harmonic transition-state theory on r2SCAN+rVV10//rev-vdW-DF2 run on elementary step CCHCHCH(C)O* + * → CCHCHCHO* + C* on Ru(101̄1) (remark: the same calculation in rev-vdW-DF2 missed its lab check on barriers) finished: log₁₀ of the forward rate constant kf (s⁻¹) at 200 °C = 6.2, log₁₀ of the forward rate constant kf (s⁻¹) at 300 °C = 7.4, log₁₀ of the forward rate constant kf (s⁻¹) at 400 °C = 8.3, log10 of the reverse rate coefficient in s⁻¹ per surface site at 300 °C, for unit coverages of the reacting species = -5.3
harmonic transition-state theory on rev-vdW-DF2 run on H-transfer step from adsorbed CH₃CCH to the Mo(110) surface, CH₃CCH* → CH₃CC* + H* (remark: this method missed its lab check on barriers) finished: log₁₀ of the forward rate constant kf (s⁻¹) at 200 °C = 3.3, log₁₀ of the forward rate constant kf (s⁻¹) at 300 °C = 5.1, log₁₀ of the forward rate constant kf (s⁻¹) at 400 °C = 6.3, log10 of the reverse rate coefficient in s⁻¹ per surface site at 300 °C, for unit coverages of the reacting species = 3.8, base-10 logarithm of the reactive sticking coefficient at 300 °C = 0.0
harmonic transition-state theory on optB88-vdW//rev-vdW-DF2 run on acetylacetonate release Zn(C₂H₅)(acac)* → Zn(C₂H₅)* + acac* on rhodium (111), acac: acetylacetonate (remark: the same calculation in rev-vdW-DF2 missed its lab check on barriers) finished: log₁₀ of the forward rate constant kf (s⁻¹) at 200 °C = 11.1, log₁₀ of the forward rate constant kf (s⁻¹) at 300 °C = 11.5, log₁₀ of the forward rate constant kf (s⁻¹) at 400 °C = 11.7, log10 of the reverse rate coefficient in s⁻¹ per surface site at 300 °C, for unit coverages of the reacting species = 11.2, base-10 logarithm of the reactive sticking coefficient at 300 °C = 0.0